First-principles data

r2SCAN+rVV10 run on CuSeO3 (P21/m) finished: elastic stiffness C44 = 28.3 GPa, elastic stiffness C55 = 11.9 GPa, elastic stiffness C66 = 10.9 GPa, elastic stiffness C15 = 0.4 GPa, elastic stiffness C25 = -10.3 GPa, elastic stiffness C35 = 8.2 GPa
r2SCAN+rVV10 run on LiC5H3O2N4·2H2O (P1) finished: elastic stiffness C45 = -7.9 GPa, elastic stiffness C46 = 1.6 GPa, elastic stiffness C56 = 1.1 GPa
DFT-r2SCAN run on triclinic Zn₇S₂O₁₈H₁₀ (P1̄) finished: elastic stiffness C11 = 115 GPa, elastic stiffness C12 = 40.7 GPa, elastic stiffness C13 = 44.9 GPa, elastic stiffness C22 = 99.7 GPa, elastic stiffness C23 = 59.5 GPa, elastic stiffness C33 = 108 GPa
r2SCAN+U run on orthorhombic MnTbO₃ (Pnma) finished: elastic stiffness C11 = 226 GPa, elastic stiffness C12 = 152 GPa, elastic stiffness C13 = 111 GPa, elastic stiffness C22 = 301 GPa, elastic stiffness C23 = 130 GPa, elastic stiffness C33 = 272 GPa